| crystal | space group | method | result |
|---|---|---|---|
| ditin trioxide | R-3, No. 148 | G0W0@r2SCAN (with r2SCAN's spin-orbit coupling added) | minimum vertical band gap from one-shot GW with spin-orbit coupling 4.25 eV; theoretical energy difference between the lowest direct and fundamental quasiparticle gaps (G₀W₀ including spin–orbit coupling) 0.25 eV |
| Li5Sr2Pd5 | Pmmm, No. 47 | r²SCAN | formation enthalpy -0.44 eV/atom |